At the r²SCAN+rVV10 level, the reaction HfCpCl3 → Hf(C5H5)Cl2* + Cl* (HfCpCl3 = trichloro(cyclopentadienyl)hafnium) at a full inhibitor layer of aniline (bound by aniline → C6H6N* + ½ H2; 2.7 per nm²) on bare W(110) surface (supercell area of 1.48 nm²) (remark: not checked against measurements; the top may be a constrained point on the way into the layer) shows an ETS relative to the separated reactants of -0.64 eV.
At the transition-state theory on r²SCAN+rVV10 level, the reaction [C10H22Si]H* + RuO4 → [C10H22Si]ORuO2(OH)* at a full inhibitor layer of (dimethylamino)dimethyl(octyl)silane (bound by SiMe2(nOct)(NMe2) + H* → SiC10H23* + C2H7N; 2.8 per nm²) on amorphous SiO2 with 4.1 OH per nm² (1.45 nm² cell, gas at 10 Pa) (remark: not checked against measurements; one patch of a glass that a learned potential made; the reference layer relaxed to a lower form; the slab has a lower form; with estimated vibrations) shows an Arrhenius activation energy of the reaction from the adsorbed state at 250 °C of 0.97 eV, a log10 of the pre-exponential factor for the reaction from the adsorbed state in s⁻¹ at 250 °C of 12.4, a log k (base 10, k in s⁻¹) for the surface reaction from the adsorbed state at 250 °C of 3.0, a log10 of the reverse rate constant in s⁻¹ at 250 °C of -2.9 and a log10 of the reactive uptake coefficient at 250 °C of -7.2.